r²SCAN+rVV10 gives the band of the O-H stretch of OH bonded to Si (2 modes per cell) at the reacting site after the step Hf-O-H* + HfCl4 → Hf-O-HfCl3* + HCl (earlier: HfCl4 binds at O-H and loses Cl as HCl, then H2O replaces the grafted group's Cl with OH, releasing HCl (three times)) on α-cristobalite SiO2(101) with 4.9 single silanols per nm² (1.6 nm² cell) (remark: not checked against measurements; the product may have lower forms) an infrared intensity per cell for polarization perpendicular to the surface of 17 km/mol.